Calculated properties

When the point defect Bi_Ca (next to 5 Br and 1 Cl) in Ca₂Br₃Cl [Pm] (1 in 8) is calculated with GGA-PBEsol, the substitution energy is 5.63 eV.

We ran r²SCAN on Cu₅Au₄Ni [P4/mmm] and found that its density of electronic states g(E) within roughly 0.2 eV on either side of the Fermi level is 0.348 states/eV per atom.